crystal	space group	functional	remark	ΔE_f [eV/atom]
ordered Ga0.6Al0.4Sb	#5	PBE+D3(BJ)	doubtful: it includes the strain energy of another functional's geometry	-0.10
Y2NiO4	I4/mmm	DFT (LDA)	doubtful: it includes the strain energy of another functional's geometry	-3.23